First-principles data

restructured fluorinated hexagonal La2O3(0001) bearing F, with 2.5 O per nm² each replaced by 2 F, A = 1.20 nm² per surface cell; r2SCAN+rVV10 (remark: a rebuilt layer, which a real surface needn't reach; from a provisional projection); mean F-La ICOHP (added F bonded to 3 La, with at least one of those over 0.6 Å above it) -2.52 eV; mean F-La bond order ICOBI (added F bonded to 3 La, with at least one of those over 0.6 Å above it) 0.28